Simulation summary

a Ga dangling bond (backed by three N) near the interface of SiO2 on the polar faces of GaN, 0.7 Å into the GaN from interface 1, the Ga face, (0001), of GaN against SiO2, total charge 0, reaction: Ga• + H2 → Ga-H + H | LC-ωPBE (remark: one path at one site in one model; not checked against measurements) | reaction energy from separated reactants to separated products: 1.00 eV
a Ga dangling bond (backed by three As) near the interface of Al2O3 on In0.5Ga0.5As(110), 0.8 Å into the In0.5Ga0.5As from interface 2, the lower (110) face of In0.5Ga0.5As against Al2O3, total charge 0, reaction: Ga• + HF → Ga-F + H | r2SCAN (remark: one path at one site in one model; not checked against measurements) | reaction energy from separated reactants to separated products: 0.57 eV
a Ge dangling bond (backed by three Ge) near the interface of GeO2 on Ge(111), 1.0 Å into the Ge from interface 1, total charge 0, reaction: Ge• + H2 → Ge-H + H | r2SCAN+rVV10 (remark: one path at one site in one model; may include a change elsewhere in the stack; not checked against measurements) | reaction energy from separated reactants to separated products: 1.56 eV
dangling bond on a silicon atom with two Si and one O nearest neighbors, in the vicinity of the HfO2/Si(001) interface, 0.6 Å into the Si from interface 2, the lower (001) face of Si against HfO2, total charge 0, reaction: Si• + H2 → Si-H + H | HISS (remark: one path at one site in one model; the same calculation in HSE06 missed its lab check) | reaction energy from separated reactants to separated products: 0.87 eV
Si dangling bond (three O back bonds) near the SiO2/Si(001) interface (model 4), 3.3 Å into the amorphous SiO2 from interface 1, total charge 0, reaction: Si• + HF → Si-F + H | r2SCAN+rVV10 (remark: one path at one site in one model; not checked against measurements) | reaction energy from separated reactants to separated products: -1.11 eV
near-interface N dangling bond back-bonded to two Si for Si3N4 on polar Al0.25Ga0.75N faces, 2.7 Å into the amorphous Si3N4 from interface 1, the metal face, (0001), of Al0.25Ga0.75N against Si3N4, total charge 0, reaction: N• + H2 → N-H + H | HISS (remark: one path at one site in one model; the dangling bond's spin starts on another atom; not checked against measurements) | reaction energy from separated reactants to separated products: -0.38 eV
a Si dangling bond (backed by three O) near the interface of SiO2 on Si0.5Ge0.5(001) strained to Si, 3.6 Å into the amorphous SiO2 from interface 2, total charge 0, reaction: Si• + HF → Si-F + H | r2SCAN (remark: one path at one site in one model; not checked against measurements) | reaction energy from separated reactants to separated products: -1.05 eV
three-coordinated Si defect (2 × Si, 1 × O neighbors) near the interface of Si(001) with a SiO2/HfO2 stack, SiO2 next to the Si, 0.5 Å into the Si from interface 4, the lower (001) face of Si against SiO2, total charge 0, reaction: Si• + H2 → Si-H + H | LC-ωPBE (remark: one path at one site in one model; the same calculation in HSE06 missed its lab check) | reaction energy from separated reactants to separated products: 0.79 eV
Si dangling bond (backed by one Ge, one O and one Si) near the interface of HfO2/SiO2 on Si0.5Ge0.5(001) strained to Si, 0.4 Å into the Si0.5Ge0.5 from interface 4, the lower (001) face of Si0.5Ge0.5 against SiO2, total charge 0, reaction: Si• + HF → Si-F + H | LC-ωPBE (remark: one path at one site in one model; not checked against measurements) | reaction energy from separated reactants to separated products: -0.46 eV
dangling bond on a Ga atom back-bonded to two Sb and one O, near the interface between Al2O3 and GaSb(001) terminated by Ga, 0.2 Å into the GaSb from interface 1, the upper cation-terminated (001) face of GaSb against Al2O3, total charge 0, reaction: Ga• + HF → Ga-F + H | r2SCAN+rVV10 (remark: one path at one site in one model; an end point may not be fully relaxed; not checked against measurements) | reaction energy from separated reactants to separated products: 0.62 eV
a Ga dangling bond (backed by three N) near the interface of Si3N4 on the polar faces of GaN, 0.6 Å into the GaN from interface 1, the Ga face, (0001), of GaN against Si3N4, total charge 0, reaction: Ga• + HF → Ga-F + H | r2SCAN+rVV10 (remark: one path at one site in one model; an end point may not be fully relaxed; not checked against measurements) | reaction energy from separated reactants to separated products: 0.10 eV